Zn on Si's site next to interstitial F in diamond cubic Si [Fd-3m] (charge -1, C1 symmetry) was studied in r2SCAN, where its bond length F-Si (at the defect, 64-site cell, one k-point) equals 1.635 Å and its net spin moment equals 0 μB.
An F atom (bonded to Si of the surface) of reacted PF5 (split into F4HOP (with OH from the slab, with no bond to the surface) and F (on Si)) on OH-terminated α-cristobalite SiO$_{2}$(101) bearing 4.9 single Si–OH groups per square nanometer (coverage 0.61 per nm²) was studied in r2SCAN+rVV10 (remark: other products may be lower), where its bond length F-Si (to the surface) equals 1.58 Å and its height above the adsorbate-free surface's top heavy atom equals -0.4 Å.